Computed values

[r2SCAN] Ti3Au4O8 (space group R-3m, no. 166), (11-20) slab (remark: may be polar): E_surf = 0.85 J/m²
[r2SCAN+rVV10] InSbSe3 (space group P21/m, no. 11): magnetic moment = 0.00 μ_B/atom